First-principles data

Zr₂Ni₂InSb [I4̄2d] by DFT (r2SCAN) → nearest-neighbour Ni–Sb distance 2.61 Å, nearest-neighbour Zr–Ni distance 2.64 Å, nearest-neighbour Ni–In distance 2.68 Å